Computed values

Formula	Symmetry	Case	Functional	Result
HfNbIn	I4mm, No. 107	neutral Hf-on-In antisite (Hf_In), supercell size: 27 atoms	DFT (r2SCAN)	largest host-atom relaxation distance 0.124 Å
Sn₃Si₈C₃	Cm, No. 8	Bi substituting for Sn (Bi_Sn) (site 2 of 3), substituted fraction x = 1/9	MS-PBEl	density of states N(E) averaged over approximately EF ± 0.4 eV 0.180 states/eV per atom
Mg₂Sc₂MnS₆	-	slab model of the (110) surface, slab thickness of about 10 Å, indexed in the ordered cell, S atoms nearest the surface replaced with O	DFT (PBEsol)	nearest-neighbor distance averaged over all atoms 2.277 Å; distance between the outermost atomic planes 8.731 Å; separation between a replacement atom and the closest atom in the rest of the thin film 1.914 Å
NiIn₃	P4₂/mnm, No. 136	-	DFT (r2SCAN)	formation energy per atom -0.1 eV atom⁻¹
Ti₃FeN	Cmcm, No. 63	-	DFT (PBEsol)	atomic volume 12 Å³/atom
Mg₈Ag₆Sn	-	slab model of the (101̄1) surface, slab thickness of about 13 Å, indexed in the ordered cell, Ag atoms nearest the surface replaced with Zn	DFT (PBEsol)	nearest-neighbor distance averaged over all atoms 2.753 Å; distance between the outermost atomic planes 11.31 Å; separation between a replacement atom and the closest atom in the rest of the thin film 2.683 Å
YSc₄Pd₅	P4/mmm, No. 123	Pt substituting for Pd (Pt_Pd) (site 2 of 3), substituted fraction x = 1/20	DFT (PBEsol)	substitution energy -0.7 eV
Nb₄Ru₅Zn	P4/mmm, No. 123	(110) facet, t_film = 8.9 Å	DFT (PBEsol)	E_vac − EF 4.6 eV